DFT results

(110) zinc-blende gallium(III) nitride surface (F-43m, no. 216), 6.4 Å thick by PBE → ionization potential (IP) 5.77 eV [expt.: GaN (P63mc): ionisation energy = 7.5 eV (p-type; sum of electron affinity and band gap)]
(110) anatase-type zirconium dioxide surface (I41/amd, no. 141), 5.7 Å thick by HSE06@PBE → ionization potential (IP) 7.92 eV
CrSiTeS2, two-dimensional crystal by LDA (remark: not the ground state) → ionization potential (IP) 5.70 eV
(11-20) CdZnS2 surface (P3m1, no. 156), 5.9 Å thick by PBE+D3 → ionization potential (IP) 6.15 eV
WSeTe (P63mc, no. 186), two-dimensional crystal, 2-layer stack by rVV10 (remark: doubtful) → ionization potential (IP) 4.17 eV
MoReS2Te2 (Imm2), (110) surface, 10.1 Å film by PBEsol → ionization potential (IP) 4.72 eV
(11-20) Zn2SSe surface (R3m, no. 160), 7.8 Å thick by PBE+D3(BJ) → ionization potential (IP) 5.86 eV
(001) magnesium metasilicate surface (Pnma, no. 62), 9.7 Å thick by PBEsol → ionization potential (IP) 6.71 eV